Calculated properties

Formula	Space group	Case	Method	Result
Al$_4$GaAs$_4$P	R3m	-	MACE-MPA-0 (machine-learned potential)	lowest optical-branch frequency at the BZ center (negative for an imaginary mode) 52.27 cm-1
lead tin titanium oxide (Pb$_2$SnTiO$_6$)	P4mm	-	PBE	lowest optical-branch frequency at the BZ center (negative for an imaginary mode) 30.35 cm-1; average high-frequency dielectric constant 5.921; long-wavelength refractive index n$_∞$ averaged over polarisation directions 2.433; optical anisotropy Δn (n$_e$ − n$_o$) -0.103
potassium indium tantalum chloride (K$_4$InTaCl$_{12}$)	R$\bar{3}$m	-	PET-MAD-S 1.6 (machine-learned potential)	lowest optical-branch frequency at the BZ center (negative for an imaginary mode) -56.15 cm-1
Ag-Pd-Cu-Sn compound Ag$_4$PdCuSn$_2$	Pm	-	PET-OMat-S (machine-learned potential)	lowest optical-branch frequency at the BZ center (negative for an imaginary mode) 55.74 cm-1
Cu3Au-type SnPt$_3$	-	(110) plane strained biaxially by -1.5%	PBEsol	lowest optical-branch frequency at the BZ center (negative for an imaginary mode) 82.99 cm-1
CdSiMoO$_6$	P312	ε_[1$\bar{1}$00] = +1.2%, uniaxial	PBEsol	lowest optical-branch frequency at the BZ center (negative for an imaginary mode) -40.81 cm-1; average high-frequency dielectric constant 5.459; long-wavelength refractive index n$_∞$ averaged over polarisation directions 2.337
titanium disulphide	P$\bar{3}$m1	-	r²SCAN+rVV10	lowest optical-branch frequency at the BZ center (negative for an imaginary mode) 136.6 cm-1
cadmium monosulfide	P6$_3$mc	-	PBE	lowest optical-branch frequency at the BZ center (negative for an imaginary mode) 26.15 cm-1